Simulation summary

Crystal, Symmetry, System, Method, Remark, Result, expt.
Mg2SnBr6, -, "sheet, -1.6% biaxial strain in its plane", PBE, -, ionization energy 6.26 eV, -
cubic CaLaTa2O6, Fm-3m, -, PBE, -, Poisson's ratio from the Hill-averaged bulk and shear moduli 0.419, -
tetragonal CoNiCuAl, P4mm, cell parameters taken from IrNiCuAl, LAK, -, DOS within ~0.2 eV of E_F 0.681 states/eV per atom; degree of spin polarisation around E_F -49.87 %; maximum site-projected spin moment 2.024 μ_B, -
CuPt-ordered InGaAs2, R3m, +1.5% biaxial strain in the (0001) plane, PBEsol, without LO-TO splitting, ω_max(Γ) 241 1/cm, -
rhombohedral BiSbSTe2, R3m, -, r²SCAN+D3(BJ), -, harmonic mean of the directional hole effective masses 0.326 m_0, -
rhombohedral CuBiTe2, R3m, -, AM05, -, formation energy 0.13 eV/atom, "CuBiTe2 (phase not stated): formation enthalpy -61.3 kJ/mol (298 K, EMF)"
Li2ZrWO6, P4/m, -, r²SCAN+rVV10, doubtful, CBM effective mass 0.69 m_0, -
tetragonal BaPbZr2O6, P4/mmm, "ε_[001] = +0.8%, uniaxial", PBEsol, -, mean transverse strain ε_trans -0.169 %, -